Calculated properties

Compound & Case & Method & Remark & Elastic constant C44 [GPa] & Elastic constant C55 [GPa] & Elastic constant C66 [GPa] \\
\hline
polar orthorhombic (Pca21) ZrO2 with Y on 12.5% of the cation sites and F on 6.25% of the anion sites & 0 GPa, Zr28Y4O60F4 quasirandom supercell, single configuration, single domain, 1-axis on the long axis, 3-axis on the polarization vector as defined from cubic fluorite & LDA & not checked against measurements & 80 & 84 & 115 \\
polar Pca2₁ phase of ZrO2 with 6.25 cat.% Ca and 6.25 cat.% W & 0 GPa, Zr28Ca2W2O64 quasirandom supercell, single configuration, single domain, 1-axis on the long axis, 3-axis on the polarization vector as defined from cubic fluorite & r²SCAN & not checked against measurements & 79 & 71 & 108 \\
polar Pca2₁ phase of Hf0.5Zr0.5O2 with 12.5 cat.% Sc and 12.5 cat.% Nb & 0 GPa, Hf12Zr12Sc4Nb4O64 quasirandom supercell, single configuration, single domain, 1-axis on the long axis, 3-axis on the polarization vector as defined from cubic fluorite & r²SCAN & not checked against measurements & 87 & 80 & 121 \\
polar orthorhombic (Pca21) Hf0.5Zr0.5O2 & biaxially strained (0%) (101) film, one Hf16Zr16O64 special quasi-random supercell, monodomain state, direction 1 the long axis and direction 3 the polar axis, with P measured from fluorite & LDA & not checked against measurements & 92 & 98 & 138 \\
vacancy-compensated Lu-doped Pca2₁ Hf0.5Zr0.5O2, Lu on 6.25% of cation sites and vacancies on 1.56% of O sites & biaxially strained (+2%) (111) film, one Hf15Zr15Lu2O63 special quasi-random supercell, monodomain state, direction 1 the long axis and direction 3 the polar axis, with P measured from fluorite & r²SCAN & not checked against measurements & 76 & 52 & 95 \\
polar orthorhombic (Pca21) ZrO2 with Ga on 6.25% of the cation sites and compensating vacancies on 1.56% of the O sites & (001) film at +2% biaxial strain, one quasi-random Zr30Ga2O63 cell, single domain, axis 1 the long one and 3 along the polarization as counted from fluorite & r2SCAN+rVV10 & not checked against measurements & 69 & 41 & 74 \\
vacancy-compensated Y-doped Pca2₁ ZrO2, Y on 6.25% of cation sites and vacancies on 1.56% of O sites & biaxially strained (+1%) (111) film, one Zr30Y2O63 special quasi-random supercell, monodomain state, direction 1 the long axis and direction 3 the polar axis, with P measured from fluorite & r2SCAN+rVV10 & not checked against measurements & 78 & 68 & 103 \\
polar Pca2₁ phase of ZrO2 with 12.5 cat.% Al and 12.5 cat.% Nb & 0 GPa, Zr24Al4Nb4O64 quasirandom supercell, single configuration, single domain, 1-axis on the long axis, 3-axis on the polarization vector as defined from cubic fluorite & LDA & not checked against measurements & 63 & 56 & 98 \\
polar orthorhombic (Pca21) ZrO2 with Be on 9.38% of the cation sites and compensating vacancies on 4.69% of the O sites & stress-free, one quasi-random Zr29Be3O61 cell, single domain, axis 1 the long one and 3 along the polarization as counted from fluorite & GGA-PBEsol & not checked against measurements; a more distorted form of the stress-free polar phase is lower & 61 & 63 & 79 \\
polar orthorhombic (Pca21) Hf0.5Zr0.5O2 with uncompensated vacancies on 6.25% of the O sites & stress-free, one quasi-random Hf16Zr16O60 cell, single domain, axis 1 the long one and 3 along the polarization as counted from fluorite & GGA-PBEsol & not checked against measurements & 85 & 89 & 127 \\
polar orthorhombic (Pca21) ZrO2 with Zn on 6.25% of the cation sites and compensating vacancies on 3.12% of the O sites & stress-free, one quasi-random Zr30Zn2O62 cell, single domain, axis 1 the long one and 3 along the polarization as counted from fluorite & GGA-PBEsol & not checked against measurements & 63 & 65 & 84 \\
Pca2_1 HfO2 with 12.5 cat.% Al clustered on adjacent cation sites and compensating V_O on 3.12% of O sites & zero stress, Hf28Al4O62 supercell, single domain, axis 1 ∥ long axis, axis 3 ∥ P (fluorite reference) & HSE & not checked against measurements & 93 & 60 & 113 \\
polar orthorhombic (Pca21) Hf0.5Zr0.5O2 with Gd on 6.25% of the cation sites and compensating vacancies on 1.56% of the O sites & stress-free, one quasi-random Hf15Zr15Gd2O63 cell, single domain, axis 1 the long one and 3 along the polarization as counted from fluorite & HSE & not checked against measurements & 88 & 74 & 112 \\
polar orthorhombic (Pca21) ZrO2 with Se on 6.25% of the anion sites & zero stress, Zr32O60Se4 supercell, single domain, axis 1 ∥ long axis, axis 3 ∥ P (fluorite reference) & GGA-PBEsol & not checked against measurements & 48 & 71 & 96 \\
vacancy-compensated Ca-doped Pca2₁ ZrO2, Ca on 6.25% of cation sites and vacancies on 3.12% of O sites & 0 GPa, Zr30Ca2O62 quasirandom supercell, single configuration, single domain, 1-axis on the long axis, 3-axis on the polarization vector as defined from cubic fluorite & r2SCAN+rVV10 & not checked against measurements; the polar phase is strongly distorted & 69 & 58 & 82 \\
vacancy-compensated Sc-doped Pca2₁ ZrO2, Sc on 6.25% of cation sites and vacancies on 1.56% of O sites & biaxially strained (-1%) (001) film, one Zr30Sc2O63 special quasi-random supercell, monodomain state, direction 1 the long axis and direction 3 the polar axis, with P measured from fluorite & r2SCAN+rVV10 & not checked against measurements & 82 & 87 & 124 \\
polar orthorhombic (Pca21) HfO2 with Mg on 9.38% of the cation sites and compensating vacancies on 4.69% of the O sites & stress-free, one quasi-random Hf29Mg3O61 cell, single domain, axis 1 the long one and 3 along the polarization as counted from fluorite & r2SCAN+rVV10 & not checked against measurements & 67 & 65 & 96 \\
HfO2 in the polar orthorhombic Pca2_1 structure with W replacing 12.5% of the cations and 6.25% of the cation sites left empty for charge compensation & 0 GPa, Hf26W4O64 quasirandom supercell, single configuration, single domain, 1-axis on the long axis, 3-axis on the polarization vector as defined from cubic fluorite & r2SCAN+rVV10 & not checked against measurements & 73 & 53 & 101 \\
polar orthorhombic (Pca21) ZrO2 with Sm on 6.25% of the cation sites and compensating vacancies on 1.56% of the O sites & stress-free, one quasi-random Zr30Sm2O63 cell, single domain, axis 1 the long one and 3 along the polarization as counted from fluorite & r2SCAN+rVV10 & not checked against measurements & 82 & 76 & 109 \\
Ge-doped polar orthorhombic Hf0.5Zr0.5O2 (Pca2₁) with Ge on 6.25% of cation sites & biaxially strained (-3%) (001) film, one Hf15Zr15Ge2O64 special quasi-random supercell, monodomain state, direction 1 the long axis and direction 3 the polar axis, with P measured from fluorite & LDA & not checked against measurements & 95 & 100 & 144 \\
vacancy-compensated Sr-doped Pca2₁ Hf0.5Zr0.5O2, Sr on 3.12% of cation sites and vacancies on 1.56% of O sites & biaxially strained (-2%) (111) film, one Zr16Hf15SrO63 special quasi-random supercell, monodomain state, direction 1 the long axis and direction 3 the polar axis, with P measured from fluorite & r²SCAN & not checked against measurements & 90 & 89 & 123 \\
polar orthorhombic (Pca21) Hf0.5Zr0.5O2 with N on 3.12% of the anion sites and compensating vacancies on 1.56% of the O sites & (001) film at 0% biaxial strain, one quasi-random Hf16Zr16O61N2 cell, single domain, axis 1 the long one and 3 along the polarization as counted from fluorite & r2SCAN+rVV10 & not checked against measurements & 88 & 89 & 123 \\
polar orthorhombic (Pca21) Hf0.5Zr0.5O2 with Y on 12.5% of the cation sites and compensating vacancies on 3.12% of the O sites & (111) film at 0% biaxial strain, one quasi-random Hf14Zr14Y4O62 cell, single domain, axis 1 the long one and 3 along the polarization as counted from fluorite & GGA-PBEsol & not checked against measurements & 68 & 57 & 93 \\
vacancy-compensated Mg-doped Pca2₁ ZrO2, Mg on 3.12% of cation sites and vacancies on 1.56% of O sites & 0 GPa, Zr31MgO63 quasirandom supercell, single configuration, single domain, 1-axis on the long axis, 3-axis on the polarization vector as defined from cubic fluorite & GGA-PBEsol & not checked against measurements & 76 & 75 & 110 \\
orthorhombic Pca2_1 HfO2 doped with Sn on 6.25% of the cation sites, with uncompensated vacancies on 3.12% of the O sites & 0 GPa, Hf30Sn2O62 quasirandom supercell, single configuration, single domain, 1-axis on the long axis, 3-axis on the polarization vector as defined from cubic fluorite & LDA & not checked against measurements & 87 & 93 & 118 \\
polar orthorhombic (Pca21) Hf0.5Zr0.5O2 with Ca on 6.25% of the cation sites and compensating vacancies on 3.12% of the O sites & (001) film at -2% biaxial strain, one quasi-random Hf15Zr15Ca2O62 cell, single domain, axis 1 the long one and 3 along the polarization as counted from fluorite & r²SCAN & not checked against measurements & 86 & 81 & 119 \\
polar orthorhombic (space group No. 29) Hf0.5Zr0.5O2 co-substituted with Y (12.5% of cation sites) and Ce (6.25% of cation sites) plus compensating O-site vacancies (3.12% of O sites) & 0 GPa, Hf13Zr13Y4Ce2O62 quasirandom supercell, single configuration, single domain, 1-axis on the long axis, 3-axis on the polarization vector as defined from cubic fluorite & GGA-PBEsol & not checked against measurements; the polar phase is strongly distorted; a more distorted form of the stress-free polar phase is lower & 66 & 58 & 77 \\
polar orthorhombic (Pca21) Hf0.5Zr0.5O2 with Ce on 6.25% of the cation sites & (001) film at -1% biaxial strain, one quasi-random Hf15Zr15Ce2O64 cell, single domain, axis 1 the long one and 3 along the polarization as counted from fluorite & LDA & not checked against measurements & 89 & 96 & 138 \\
polar orthorhombic (Pca21) ZrO2 with Gd on 6.25% of the cation sites and compensating vacancies on 1.56% of the O sites & (001) film at -1% biaxial strain, one quasi-random Zr30Gd2O63 cell, single domain, axis 1 the long one and 3 along the polarization as counted from fluorite & GGA-PBEsol & not checked against measurements & 70 & 76 & 113 \\
polar orthorhombic (Pca21) HfO2 with Sr on 3.12% of the cation sites and compensating vacancies on 1.56% of the O sites & (001) film at +1% biaxial strain, one quasi-random Hf31SrO63 cell, single domain, axis 1 the long one and 3 along the polarization as counted from fluorite & r2SCAN+rVV10 & not checked against measurements & 92 & 82 & 117 \\
polar orthorhombic (Pca21) HfO2 with Ce on 12.5% of the cation sites, with the dopants clustered on neighbouring sites & stress-free, Hf28Ce4O64 cell, single domain, axis 1 the long one and 3 along the polarization as counted from fluorite & HSE & not checked against measurements & 92 & 79 & 119 \\
polar orthorhombic (Pca21) HfO2 with Al on 3.12% of the cation sites and V on 3.12% of the cation sites & stress-free, one quasi-random Hf30AlVO64 cell, single domain, axis 1 the long one and 3 along the polarization as counted from fluorite & r²SCAN & not checked against measurements & 84 & 71 & 113 \\